DFT results

Ce2MnN3 in #71 | r²SCAN | N 2p PDOS per atom integrated over occupied states: 4.0 | occupied N 2p band centre relative to E_F: -3.49 eV